ZnCd3As4O14 in P1, no. 1
functional: r²SCAN
mean distance from Cd to its 5 nearest neighbours: 2.286 Å